Simulation summary

Calculations on orthorhombic Sc-Zr-In compound Sc3ZrIn4 [#51] with r²SCAN yield a n(In 5p) per atom summed over filled states of 2.4 and an E_F-referenced center of mass of the occupied In 5p partial DOS of -2.67 eV.